Calculated properties

r2SCAN+rVV10 predicts that a neutral Co(i) center in 4H-SiC (72-atom cell, from the pure elements) has a formation energy of 5.37 eV.
r2SCAN meta-GGA gives a neutral Fe(Al) center (site 3 of 3) in FeIr4Al3 (P4/mmm) (32-atom cell, from the pure elements) a formation energy of 1.70 eV.